DFT results

Calculations on a neutral missing Y atom in yttrium orthoscandate (YScO₃) (space group P1̄) (30-atom cell) with r2SCAN yield a theoretical widest gap near the Fermi level of 2.903 eV and a theoretical gap between filled and empty levels of 0.671 eV. When YScO3 (phase not stated) is measured, the band gap is 5.8 eV (film, co-sputtered on Ge). Calculations on a neutral interstitial H atom in ordered SnS₁.₅Se₀.₅ (space group P3m1) (24-atom cell) with LDA yield a theoretical widest gap near the Fermi level of 0.442 eV and a theoretical gap between filled and empty levels of 0.000 eV. Calculations on MoSeTe (space group P6₃mc) with HSE06 yield a theoretical widest gap near the Fermi level of 1.114 eV and a theoretical gap between filled and empty levels of 1.114 eV. With HSE06, we obtain for ordered Sc₀.₄Ga₀.₄Al₀.₂N (space group R3̄m) a theoretical widest gap near the Fermi level of 2.373 eV and a theoretical gap between filled and empty levels of 2.373 eV.